Computed values

Cd on Ga's site next to interstitial Ga in wurtzite GaN in P63mc (charge +1, spin 1/2, about Cs symmetry, nucleus: Ga with 3 N at 1.93 to 2.02 Å, 1 Cd at 2.43 Å and 5 Ga at 2.46 to 2.60 Å, part of the defect and with the most spin) was studied in HSE06 (remark: this charge is never the stable one; the isotropic part lacks core polarization), where its principal value of A(⁶⁹Ga) closest to zero equals 4187 MHz, its ⁶⁹Ga principal hyperfine coupling constant (second largest in magnitude) equals 4187 MHz and its ⁶⁹Ga principal hyperfine coupling constant (largest in magnitude) equals 4378 MHz.